Simulation summary

HSE06 predicts that bromine incorporated on the oxygen sublattice in MgAl2O4 spinel (remark: a further charge may be stable; this method missed its lab check) has a lowest stable net charge of 0.00 e.
DD-RSH-CAM gives rhenium incorporated on the hafnium sublattice in HfZrO4 (space group Cmmm, #65) (remark: the carriers may be the host's own; a charge may not be stable) a lowest stable net charge of -3 e.